Simulation summary

PBEsol predicts that ZrVSe$_{4}$ in Pc, no. 7 (+1.6% (001) biaxial strain) has a d$_{max}$ from Zr to its first coordination shell of 2.786 angstrom and a lattice strain Δd/d$_{0}$ of the (001) planes of -1.671 %. PBEsol gives ZrRuCo$_{5}$Ge$_{6}$ in Cmm2, no. 35 (-3% (010) biaxial strain) a d$_{max}$ from Zr to its first coordination shell of 3.214 angstrom and a lattice strain Δd/d$_{0}$ of the (010) planes of 2.356 %.